Simulation summary

- chalcopyrite AgFeSe₂: DFT-PBE cell volume per atom 24.1 Å³ per atom
- pyrite-type OsS₂: optB86b-vdW E_f -0.46 eV per atom; vs measured: formation enthalpy = -145 kJ/mol (cubic, 298 K)